A neutral native zinc interstitial in monoclinic Zn2InAl3O8 (space group Cm, No. 8) (28 atoms per supercell) was studied in r²SCAN, where its calculated widest gap near the Fermi level equals 1.531 eV and its calculated gap between filled and empty levels equals 1.192 eV.
Within PBE+D3(BJ), a 2D slab of hexagonal NbSe2 (space group P6_3/mmc, No. 194) (4 layers thick) is found to have a mean distance to the nearest neighbour of 2.594 Å, a height between the outermost atoms of 21.62 Å and a mean spacing of the layers of 6.080 Å.